First-principles data

Calculations on Pd2AuSn4 (R-3m) with HSE06 yield a density of states N(E) averaged over approximately E_F ± 0.4 eV of 0.304 states/eV per atom.

Calculations on the (11-20) LaAuO surface (R-3m) (6.1 Å thick film) with PBEsol yield an electron affinity χ of 2.6 eV.

Calculations on neutral v_Ni (site 2 of 4) in Ca3LaNi8 (R3m) (36-atom host supercell) with r2SCAN yield an avg. 1NN radial relaxation around the defect (+ outward, − inward) of 0.085 Å and a maximum host-atom displacement of 0.135 Å.

Calculations on the (11-20) Ta3NbC2N2 surface (P-6m2) (4.5 Å thick film) with N12 yield a density of states N(E) averaged over approximately E_F ± 0.2 eV of 0.779 states/eV per atom.

Calculations on the (11-20) ZrTa2NbN4 surface (P-6m2) (6.0 Å thick film) with HSE06 yield a calculated VBM–CBM gap of 0.0 eV.

Calculations on the (110) LaYNi2Ge4 surface (Amm2) (7.4 Å thick film) with HSE06 yield a calculated VBM–CBM gap of 0.0 eV.

Calculations on neutral v_S in a sheet of HfSSe (36-atom host supercell) with PBEsol yield a work function φ of 4.9 eV.

Calculations on the (10-10) surface of CdZn2S3 (P31m) (5.8 Å film) with Stillinger-Weber (force field) yield a surface energy of 1.1 J/m^2.

With r2SCAN, we obtain for the (11-20) LaYPS surface (R3m) (6.1 Å thick film) a density of states N(E) averaged over approximately E_F ± 0.2 eV of 0.395 states/eV per atom.

With mBEEF, we obtain for S_N in OsCd2C6N6 (P-31m) (substitution level 1/18) (remark: doubtful: it includes the strain energy of another functional's geometry) an energy of substitution of 2.4 eV.

With r2SCAN, we obtain for the (100) Ni2Si surface (P4/nmm) (5.1 Å thick film) a work function φ of 4.7 eV. Experimentally, Ni2Si (Pnma) has a work function of 4.94 eV.

Calculations on neutral N_i in Sr3MnN3 (Cmcm) (28-atom host supercell) with PBEsol yield a total magnetization of the cell of 1 μB and a largest local spin magnetic moment μ_spin of 1.321 μB.

With HSE06, we obtain for a (010) film of PdNiSn (about 9 Å thick (on the ordered crystal's own axes), with Cu for the outermost Pd) a density of states N(E) averaged over approximately E_F ± 0.2 eV of 0.317 states/eV per atom.

Calculations on the (110) rock-salt SnSe surface (Fm-3m) (12.6 Å thick film) with PBEsol yield a surface energy of 0.4 J/m^2.

Calculations on Rh3Ga (Pm-3m) with OFR2 (remark: doubtful: it includes the strain energy of another functional's geometry) yield a ΔE_f of -0.2 eV per atom.

With PBEsol, we obtain for neutral v_Ir in Ba2Ir2SnSi (P4mm) (24-atom host supercell) a density of states N(E) averaged over approximately E_F ± 0.4 eV of 0.621 states/eV per atom.